Calculated properties

HSE06 run on ordered BeZn₁.₅Cd₀.₅SeTe₂ (C2) finished: shortest distance from Be to its first shell of neighbours = 2.352 Å, longest distance from Be to its first shell of neighbours = 2.469 Å
r2SCAN run on Be₄Si₃CN₈ (C2) finished: shortest distance from Be to its first shell of neighbours = 1.633 Å, longest distance from Be to its first shell of neighbours = 1.883 Å
HSE06 run on Be2Sn2PAs3 (C2) finished: shortest distance from Be to its first shell of neighbours = 2.188 Å, longest distance from Be to its first shell of neighbours = 2.281 Å